Calculated properties

Ga2AsSb in Pmm2, #25, -1.2% (100) biaxial strain by DFT (PBE) => E_strain 2.929 meV/atom, mean in-plane stress (negative in compression) -1.411 GPa
W3ReS8 in P-6m2, at 1.5 GPa by PBE+D3(BJ) => a 3.134 Å, cell parameter along the c axis 23.71 Å, crystal density 8.183 g/cm^3, nearest-neighbor distance averaged over all atoms 2.400 Å, average nearest-neighbor distance at the 6-coordinate W site 2.402 Å
vacancy-ordered double perovskite Cs2SnI6 by HSE06 hybrid DFT => computed E_gap 0.7 eV
Gd3ZnC in Pm-3m, #221 by DFT (PBE) => mean atomic volume 24 Å^3/atom
Nb3WMo3 in R3m, #160, +2% (0001) biaxial strain by DFT (PBEsol) => density of states within about 0.2 eV of the Fermi energy 0.795 states/eV per atom, E_strain 12.10 meV/atom, mean in-plane stress (negative in compression) 5.991 GPa
Sr2ZrTiO6 in Fm-3m by PBEsol0 => computed E_gap 4.7 eV
Ni5Ge3 in C2/c, #15 by DFT (PBEsol) => shortest Ni–neighbor distance in the first coordination shell 2.331 Å, longest center-to-vertex distance in the Ni coordination polyhedron 2.855 Å
MnWO4 in P2/c, #13, without spin polarization by TPSS => computed E_gap 0.0 eV
Cu4TiS4 in I-42m, #121, at 5 gigapascals by MACE-MPA-0 (machine-learned potential) => mean atomic volume 17 Å^3/atom
Sn2SiGeO8 in Pmmm, #47 by r2SCAN+D3(BJ) => average electron effective mass 0.25 m₀
TaCuS2 in P63mc, #186 by DFT (PBE) => density of states within about 0.2 eV of the Fermi energy 0.041 states/eV per atom
Rb2OsCl3Br3 in Fmm2, #42 by DFT (PBE) (remark: doubtful: it includes the strain energy of another functional's geometry) => formation energy per atom -1.1 eV atom⁻¹
high quartz (SiO2) by WC => formation energy per atom -2.8 eV atom⁻¹; vs observed: SiO2 (α-quartz): formation enthalpy = -910.7 kJ/mol (298 K, assessed for consistency with phase equilibria)
SrPbF4 in P4/nmm, #129, with the lattice vectors of BaPbF4 by rev-vdW-DF2 => computed E_gap 4.3 eV
InGaPAs in R3m, +1.5% uniaxial strain along [0001], other dimensions held by DFT (PBEsol) => computed E_gap 0.0 eV
CoNiAl2 in P21, #4, [100] axis strained uniaxially by -3% by PET-OMat-S (machine-learned potential) => E_strain 7.581 meV/atom, axial stress under uniaxial loading (tensile positive) -6.620 GPa
TiSi2O6 in C2, #5 by DFT (PBEsol) => mean atomic volume 15 Å^3/atom
MgCdZn2O4 in P3m1, #156, -1.5% (0001) biaxial strain, out-of-plane dimension fixed by PET-OMAD-S (machine-learned potential) => E_strain 4.862 meV/atom, mean in-plane stress (negative in compression) -4.189 GPa
Cr3MoN2 in Imm2, #44, with the lattice vectors of Ti3MoN2 by r2SCAN meta-GGA (remark: doubtful) => density of states within about 0.2 eV of the Fermi energy 0.801 states/eV per atom
YSc2N3 in P4/mmm, #123, -1.5% (100) biaxial strain by DFT (PBEsol) => cell parameter along the c axis 13.58 Å, crystal density 5.099 g/cm^3, nearest-neighbor distance averaged over all atoms 2.228 Å, shortest Sc–neighbor distance in the first coordination shell 2.150 Å, longest center-to-vertex distance in the Sc coordination polyhedron 2.327 Å, perpendicular strain ε_⊥ along the (100) normal 0.784 %
La2PbS4 in I-42d, #122 by DFT (PBE) (remark: doubtful) => harmonic average of the effective mass of holes over crystal directions 0.995 m₀
Nb3Co2Si in Fd-3m, #227 by DFT (PBE) => mean atomic volume 15 Å^3/atom
MoOS in P4/nmm, #129 by PET-OMat-S (machine-learned potential) => lowest zone-center optical phonon frequency (negative if imaginary) 93.92 cm⁻¹
CrTiRu2O8 in P2/m, #10, with the lattice vectors of WTiRu2O8 by DFT (PBEsol) (remark: doubtful) => density of states within about 0.4 eV of the Fermi energy 0.717 states/eV per atom